1. Cu (Fm-3m), bound vacancy–iodine pair: r²SCAN+rVV10 on rescaled r²SCAN geometries (remark: not checked against measurements; the small cell strains the interstitial, raising its energy) log₁₀ c_v for 50% I trapping at 100 °C (c_v in vacancies per host atom) -63.3, log₁₀ c_v for 50% I trapping at 400 °C (c_v in vacancies per host atom) -34.5, log₁₀ c_v for 50% I trapping at 800 °C (c_v in vacancies per host atom) -21.2
2. Al3Sc (Pm-3m), I bound to the Al vacancy: DFT-r2SCAN (remark: not checked against measurements; the small cell strains the interstitial, raising its energy) log₁₀ c_v for 50% I trapping at 100 °C (c_v in vacancies per host atom) -53.8, log₁₀ c_v for 50% I trapping at 400 °C (c_v in vacancies per host atom) -29.8, log₁₀ c_v for 50% I trapping at 800 °C (c_v in vacancies per host atom) -18.7
3. W (Im-3m), I trapped at a vacancy: PBEsol on rescaled r²SCAN geometries (remark: not checked against measurements; the small cell strains the interstitial, raising its energy) log₁₀ c_v for 50% I trapping at 100 °C (c_v in vacancies per host atom) -173.4, log₁₀ c_v for 50% I trapping at 400 °C (c_v in vacancies per host atom) -95.9, log₁₀ c_v for 50% I trapping at 800 °C (c_v in vacancies per host atom) -60.0
4. TiN (Fm-3m), I trapped at a vacancy of N: RPBE on rescaled r²SCAN geometries (remark: not checked against measurements; the small cell strains the interstitial, raising its energy; the small cell strains the trapped impurity, raising its energy) log₁₀ c_v for 50% I trapping at 100 °C (c_v in vacancies per host atom) -77.6, log₁₀ c_v for 50% I trapping at 400 °C (c_v in vacancies per host atom) -42.7, log₁₀ c_v for 50% I trapping at 800 °C (c_v in vacancies per host atom) -26.5
5. CuAl2 (I4/mcm), I bound to the Al vacancy: PBEsol on rescaled r²SCAN geometries (remark: not checked against measurements; the small cell strains the interstitial, raising its energy) log₁₀ c_v for 50% I trapping at 100 °C (c_v in vacancies per host atom) -45.9, log₁₀ c_v for 50% I trapping at 400 °C (c_v in vacancies per host atom) -25.3, log₁₀ c_v for 50% I trapping at 800 °C (c_v in vacancies per host atom) -15.8